{"compound": "Sr2RhPdSn4", "space_group": "Amm2", "method": "r²SCAN", "volume-normalized absorption cross section of a small nanosphere in water (400–700 nm) [μm²/μm³]": 18, "volume-normalized absorption cross section of a small nanosphere in water (700–1350 nm) [μm²/μm³]": 9.3}
{"compound": "ScZn3", "space_group": "P6_3/mmc", "method": "r²SCAN", "volume-normalized absorption cross section of a small nanosphere in water (400–700 nm) [μm²/μm³]": 20, "volume-normalized absorption cross section of a small nanosphere in water (700–1350 nm) [μm²/μm³]": 4.3}
{"compound": "Hf2MnCu", "space_group": "P4/mmm", "method": "r²SCAN", "volume-normalized absorption cross section of a small nanosphere in water (400–700 nm) [μm²/μm³]": 19, "volume-normalized absorption cross section of a small nanosphere in water (700–1350 nm) [μm²/μm³]": 7.5}
{"compound": "Ba2MgPt2", "space_group": "Immm", "method": "r²SCAN", "volume-normalized absorption cross section of a small nanosphere in water (400–700 nm) [μm²/μm³]": 22, "volume-normalized absorption cross section of a small nanosphere in water (700–1350 nm) [μm²/μm³]": 8.1}